| Formula | Symmetry | Case | Theory | Remark | Result |
|---|---|---|---|---|---|
| Au5Pb | R32, No. 155 | - | PBEsol+SOC | - | mean density of states in a window of roughly ±0.2 eV centred on EF 0.293 states/eV per atom |
| Zr3Mo | Immm, No. 71 | - | OFR2 | - | V/N 21 Å^3/atom |
| GeSiO4 | Cmmm, No. 65 | +0.8% (010) biaxial strain | MACE-MPA-0 (machine-learned potential) | - | strain energy Es 2.546 meV/atom; avg. in-plane stress (+ = tension) 5.651 GPa |
| CaInO2I | C2/m | - | MACE-MPA-0 (machine-learned potential) | - | GH 20.09 GPa; polycrystalline Young's modulus (Hill) 53.36 GPa; ν (Hill average) 0.328; longitudinal sound speed in the polycrystalline material 4.010 km/s; aggregate shear-wave velocity VS 2.029 km/s; Debye temperature (elastic) 244.1 K |
| Au2CdSnSeSTe2 | Cm, No. 8 | - | PET-MAD-S 1.6 (machine-learned potential) | - | V/N 29 Å^3/atom |
| Mn2PtGe | P4/mmm, No. 123 | - | WC | - | net spin moment 1.6 μB per atom |
| MgCu2SiOTe3 | Cm, No. 8 | - | GGA-PBEsol | - | mean density of states in a window of roughly ±0.2 eV centred on EF 0.024 states/eV per atom |
| AuAg2Zn | P4/mmm, No. 123 | - | HSE06 | - | E_form -0.1 eV/atom |
| CdZn2WAs4 | I-42m, No. 121 | same cell size and shape as MgZn2WAs4 | GGA-PBEsol | - | mean density of states in a window of roughly ±0.2 eV centred on EF 0.201 states/eV per atom |
| NaKHgTe | F-43m | - | HSE06 | - | ρ 4.992 g cm⁻³; average nearest-neighbour interatomic distance 3.480 Å; unit cell dimension a 8.038 Å; mean bond length between the Na site and its 8 nearest neighbours 3.480 Å |
| Sc2ZnSb | Amm2, No. 38 | same cell size and shape as Y2ZnSb | r²SCAN | - | electron-phonon coupling parameter 0.451; electron mean free path at 300 K 3.167 nm |
| SrMg2PtGe | I4mm, No. 107 | - | PET-OMat-S (machine-learned potential) | without LO-TO splitting | ω_max(Γ) 264 cm⁻¹ |